LDA predicts that cubic rubidium hexachlorostannate (Fm-3m, no. 225) (lattice parameters set to K2SnCl6 values) has an average distance from each atom to its closest neighbor of 2.634 Å and an average Rb-site bond length (12 nearest neighbors) of 3.402 Å. rev-vdW-DF2 gives monoclinic Cu3GeO4 (Cm, no. 8) (at 3 GPa) an a-axis lattice constant of 5.082 Å, a unit cell dimension b of 3.939 Å, a unit-cell edge length c of 8.789 Å, a crystallographic density Dx of 6.391 g/cm3, an average distance from each atom to its closest neighbor of 1.937 Å and a shortest Ge–neighbor distance in the first coordination shell of 1.943 Å. vdW-DF2 predicts that tetragonal TiW4N5 (I4/m, no. 87) (at 3 GPa) has a DOS within ~0.2 eV of EF of 0.514 states/eV per atom. r2SCAN predicts that trigonal AlGa2P2Sb (P3m1, no. 156) has a bulk modulus K of 74 GPa. LDA+U predicts that trigonal AlGaCu2O4 (P-3m1, no. 164) (+3.6% equibiaxial strain in (10-10)) has a total energy per atom referenced to zero strain of 35.31 meV atom⁻¹ and a mean in-plane stress σ∥ (positive = tensile) of 14.48 GPa. rev-vdW-DF2 gives trigonal Ta3Sn3C4Ge2 (P3m1, no. 156) a volume per atom of 18.2 Å³/atom. PBEsol gives monoclinic RbCs5Br6 (P2/m, no. 10) a theoretical lowest direct bandgap of 4.048 eV. Measurements on PbS (rocksalt, Fm-3m) find a smallest direct gap of 0.41 eV (300 K, direct). PBE predicts that PbS (P63/mmc) has a theoretical lowest direct bandgap of 1.420 eV.